Simulation summary

## Cd2Ge3O8 (space group C2/m)
CHGNet 0.3.0 (machine-learned potential) results
average volume per atom: 11.9 Å^3/atom